Calculated properties

compound & space group & theory & calculated band gap [eV] \\
\hline
Cu$_{2}$PdSn & #187 & LDA & 0.00 \\